Computed values

GaZn₄Cu₅ (space group P4/mmm); r2SCAN; width of the hyperbolic region 0.00 eV; mean imaginary part of the interband dielectric function from 800 to 2500 nm 9.9
C₁₁H₈BrN₃O (space group P-1); r2SCAN+rVV10 shifted to the HSE06 gap; index of refraction at 589 nm along a principal axis tilted 20° from b 1.56; refractive index n at 19° from [100] (λ = 589 nm) 1.97; n at 589 nm along the indicatrix axis 21° from the crystallographic c axis 2.28